With PBEsol, we obtain for monoclinic NiFe3P4 (Pm) (+3% uniaxial strain parallel to [100]) a D(E) averaged from about 0.2 eV below to about 0.2 eV above E_F of 0.489 states/eV per atom, an E_strained − E_unstrained of 11.01 meV per atom and a uniaxial stress (tension positive) of 10.18 GPa.
Calculations on tetragonal WP (I41md) (ε = +3% along [100], all other strain components zero) with PBE yield a D(E) averaged from about 0.2 eV below to about 0.2 eV above E_F of 0.536 states/eV per atom and an avg. Fermi velocity v_F of 4.763 10⁵ m/s.